crystal	space group	case	functional	remark	isotropic ⁹¹Zr hyperfine coupling a [MHz]
monoclinic ZrO2	P21/c	Cr on Zr's site, charge 0, spin 1, about C1 symmetry, nucleus: Zr with 7 O at 2.04 to 2.28 Å, 3.1 Å from the atom with the most spin	HSE06	hardly checked against measurements for such a metal; the isotropic part is numerically unsure by about 3 MHz; the isotropic part lacks core polarization	-9.70
HZO	Pc	C_O-Sc_Hf pair, polar orthorhombic phase, Hf and Zr in alternate (001) planes, charge +2, spin 1/2, on the O site with 1 Hf and 2 Zr at a mean 2.11 Å, about C1 symmetry, nucleus: Zr with 7 O at 2.09 to 2.26 Å, 3.21 Å from the atom with the most spin	DD-PBE0 on HSE06 geometries	the isotropic part is numerically unsure by about 3 MHz; the isotropic part lacks core polarization	-16.6